Calculated properties

[ωB97M-V//PBE0-D3(BJ)] gas-phase reaction GeH4 + NH3 → GeH3(NH2) + H2 (remark: not checked against measurements; the barrier from the reactants' complex may be much higher): enthalpy of activation at 298 K (one step, relative to separated reactants) = 212.7 kJ/mol, GTS − ΣG(separated reactants) at 298 K and 1 bar, one step = 250 kJ/mol, GTS − ΣG(separated reactants) at 500 K and 1 bar, one step = 275 kJ/mol, GTS − ΣG(separated reactants) at 700 K and 1 bar, one step = 300 kJ/mol
[RPBE ΔSCF on r2SCAN+rVV10 geometries] pristine Mo(110), C atom (bonded to 2 H, O and C) of intact adsorbed BuOH, coverage 0.89 × 10¹⁴ cm⁻² (remark: not checked against measurements): core-level C 1s binding-energy shift (relative to C bonded to 2 H, O and C in gaseous BuOH, after adding the adsorbate-free surface's work function) = -0.84 eV
[CCSD(T)//ωB97X-D3(BJ)] gas-phase electron-impact dissociative ionization RuF2(CO) + e⁻ → F⁺ + RuF(CO) + 2e⁻ (remark: not checked against measurements): thermochemical threshold at 0 K = 21.54 eV
[r2SCAN (VASP)] SiC [P63mc], N on Si's site at the stacking fault (4,1) on (0001), 4H polytype, Zhdanov numbers counted towards the Si face, charge +1 (remark: not checked against measurements; uncertain by about 0.005 eV from the potential step across the fault): energy change on moving the guest from a bulk cubic site on its lower-energy side of the polar fault to the site nearest the fault plane (negative if bound) = 0.121 eV, energy change on moving the guest from a bulk cubic site on its lower-energy side of the polar fault to the lowest-energy site near the fault (negative if bound) = -0.018 eV
[transition-state theory on r2SCAN+rVV10] pristine (100) surface of TiN, MoCl5 adsorbed on a full inhibitor layer of butylphosphonic acid (bound by BuPO3H2 → PC4H10O3* + ½ H2; 5.6 per nm²), less one molecule per cell,, in-plane cell area 1.78 nm², pressure of the gas 10 Pa (remark: not checked against measurements; each molecule is taken to wait as the bound ion; the adsorbed precursor is ionized, so this holds only at about one per cell; with estimated vibrations): common logarithm of the fraction of sites occupied by the intact molecule at equilibrium at 400 °C, disregarding reactions = -0.9
[rev-vdW-DF2] the reaction SiH2Cl2* → SiHCl2* + H* on Si-terminated MnP-type RhSi(011) (axes b < a < c) (remark: not checked against measurements): surface reaction energy ΔE, each adsorbate in its own cell = -1.27 eV
[r2SCAN+rVV10] amorphous SiO2 film surface with an areal OH density of 4.1/nm², reaction [C2F3O2]* + Ru(EtCp)2 → EtCp* + [C2F3O2]Ru(EtCp) (Ru(EtCp)2 = bis(ethylcyclopentadienyl)ruthenium) at a full inhibitor layer of CF3COOH (bound by CF3COOH + OH* → C2O2F3* + H2O; 3.4 per nm²), slab cell with a surface area of 1.45 nm² (remark: not checked against measurements; from a constrained structure, not a true saddle; one patch of a glass that a learned potential made; the slab has a lower form): energy of the transition state with respect to the separated reactants = 2.56 eV
[r2SCAN on HSE06 geometries] diamond cubic silicon [Fd-3m, No. 227], N interstitial, charge 0, spin 1/2, about Cs symmetry, nucleus: Si with 1 N at 1.78 Å and 4 Si at 2.33 to 2.65 Å, 2.65 Å from the atom with the most spin (remark: rough, as it's sensitive to the k-mesh; the isotropic part lacks core polarization): A_iso(²⁹Si) = -13.5 MHz, ²⁹Si dipolar hyperfine coupling T (A∥ = a_iso + 2T) = -2.23 MHz
[scalar-relativistic PBE0] isolated neutral Zr–Lu atom pair, lowest-energy state found, with respect to the isolated atoms (remark: not checked against measurements): V(r = 0.35 Å) = 9574.5 eV, V(r = 0.4 Å) = 6556.2 eV, V(r = 0.45 Å) = 4616.0 eV, V(r = 0.5 Å) = 3279.6 eV, V(r = 0.6 Å) = 1705.2 eV, V(r = 0.7 Å) = 960.9 eV
[PBE0-D3(BJ)//ωB97X-D3(BJ)] SnCl4 + CH3OH → Sn(CH3O)Cl3 + HCl (gas-phase protonolysis): enthalpy of reaction at 298 K = 54.7 kJ/mol
[harmonic transition-state theory on RPBE//rev-vdW-DF2] *SiI3CH3 → *SiI2CH3 + *I on t-MoSi2(112) (tetragonal phase, Si-terminated) (remark: the reactant is unbound in this method, so this means little): log10 of the rate constant of the forward reaction in s⁻¹ at 200 °C = 9.7, log10 of the rate constant of the forward reaction in s⁻¹ at 300 °C = 10.4, log10 of the rate constant of the forward reaction in s⁻¹ at 400 °C = 10.8
[r2SCAN-D4//ωB97X-D3(BJ)] dissociative electron capture by gaseous S2Cl2 to give SSCl + Cl⁻, parent molecule: disulfur dichloride (remark: not checked against measurements): thermochemical threshold at 0 K = -1.44 eV
[scalar-relativistic LDA] isolated neutral Cu–Kr atom pair, lowest-energy state found, with respect to the isolated atoms (remark: not checked against measurements): V(r = 0.6 Å) = 931.1 eV, V(r = 0.7 Å) = 537.9 eV, V(r = 0.8 Å) = 302.2 eV, V(r = 0.9 Å) = 176.7 eV, V(r = 1 Å) = 107.5 eV, V(r = 1.1 Å) = 67.24 eV
[r2SCAN ΔSCF on r2SCAN+rVV10 geometries] bare NiSi(010), in the setting Pnma, whose b is the shortest axis, F atom (in FSi; bonded to Si) of reacted SiF2 (split into FSi (on Ni and Si) and F (on Si)), coverage 0.89 per nm² (remark: its lab check passed, but had no case like this; the thin slab distorts; the surface is metastable, as it has a lower form; other products may be lower): F 1s core-level binding energy relative to EF (calibrated against one experimental peak) = 685.02 eV
[LC-ωPBE-D3(BJ)/SMD//B3LYP-D4] aqueous cleavage of the Si-N bond of SiCl(OH)2-NHSiH3 (a cluster model of nitride with leftover Cl) by HF, 3 added explicit waters, c(etchant) = 1 mol/L, along the associative path (remark: this method missed its lab check; the change with temperature is unreliable; ωB97M-V's Si-N barriers are far below those from measured etch rates): log10(k_Eyring/s⁻¹) per bond at 80 °C with 1 mol/L etchant = 4.8
[DFT (LDA)] perovskite SrTiO3 with 2 Ca for Sr in 8 formula units, one quasi-random cell, stress-free, space group Pmm2, pseudocubic axes a ≤ b ≤ c (remark: the same calculation in PBEsol on the r2SCAN+rVV10 structure missed its lab check): electronic dielectric constant along a = 6.29, ε∞ (E ∥ b) = 6.27, high-frequency dielectric constant along c = 6.10
[ωB97M-V//ωB97X-D3(BJ)] gaseous Si(vinyl)F, name: fluoro(vinyl)silicon: Si 3p contribution to the orbital occupied by the extra electron at the optimized anion geometry = 64 %, C 2p contribution to the orbital occupied by the extra electron at the optimized anion geometry = 30 %, r.m.s. radius of the attached electron's orbital in the geometry-optimised anion = 2.2 Å
[rev-vdW-DF2//r2SCAN+rVV10] hydroxylated wz-ZnO(0001) with 5.6 bridging OH per nm², reaction O-H* + O-GaEt2* → (O)2GaEt* + C2H6 (later ligand exchange; following O-H* + GaEt3 → O-GaEt2* + C2H6; the grafted Ga is bonded to one O and one OH of the surface), lateral cell area of 1.08 nm² (remark: not checked against measurements; may be largely strain; the polar slab has an unscreened field): ΔE_rxn (separated products) = 0.70 eV, E_rxn, adsorbed final state, no desorption = 0.43 eV, desorption energy E_des (gaseous product) = 0.27 eV
[RPBE] interfacial C in the Mo(110)/Al2O3(0001) coincidence interface (alpha polymorph of Al2O3, Al-terminated), 1 solute per 0.77 nm², 11:4 surface unit cell match, twist angle 7.1°, Al2O3 strain 2.4% and -3.9% (remark: not checked against measurements; an idealized interface, with no sites tried inside the Al2O3; the cell's two interfaces act on each other across the thin layer): solute binding energy at the most stable site relative to an interstitial site in bulk Mo, negative if bound = -1.64 eV
[scalar-relativistic LDA] an isolated pair of neutral N and Sc atoms, lowest electronic state found, head-on collision, by centre-of-mass energy (remark: not checked against measurements; the basis may hold a barely bound electron too tightly): distance of closest approach at 300 eV = 0.541 Å
[DFT-PBEsol] perovskite SrTiO3 supercell of 8 formula units with 1 Ti replaced by Y and 1 H added interstitially, most stable configuration found, fully relaxed, P1 symmetry, pseudocubic a ≤ b ≤ c, clamped single-domain values at 0 K (remark: the same calculation in r2SCAN+rVV10 missed its lab check; the cell is polar, so this may be a frozen ferroelectric's response; omits the quantum motion that keeps real SrTiO3 non-polar): smallest principal value of the zero-frequency dielectric tensor = 35.6, middle eigenvalue of ε_static = 64.8, highest principal value of the static permittivity tensor = 81.3
[DFT-r2SCAN] a Ga vacancy with added H near the interface of amorphous Al2O3 on amorphous InGa3Zn2O8, 2.2 Å into the amorphous InGa3Zn2O8 from interface 1 (remark: one site in one model; shallow levels aren't counted; the defect moves or rebonds away from this site; includes a wider rearrangement of the stack): stable charge state at the a-InGa3Zn2O8 VBM = 2 e, stable defect charge for the Fermi level at the bottom of the conduction band of amorphous InGa3Zn2O8 = -2 e
[RPBE//rev-vdW-DF2] alpha-Si4Zr5 (remark: not checked against measurements): formation free energy at 200 °C including harmonic vibrational contributions = -0.873 eV per atom, formation free energy at 300 °C including harmonic vibrational contributions = -0.868 eV per atom, formation free energy at 400 °C including harmonic vibrational contributions = -0.864 eV per atom
[DFT-PBEsol] polar orthorhombic (Pca21) HfO2 with Sr on 3.12% of the cation sites and compensating vacancies on 1.56% of the O sites, (111) film at +2% biaxial strain, one quasi-random Hf31SrO63 cell, lowest unconstrained path found for polarization reversal in 32 formula units (remark: not checked against measurements; the path passes a structure below both polar states): energy barrier for polarization reversal = 27.2 meV per formula unit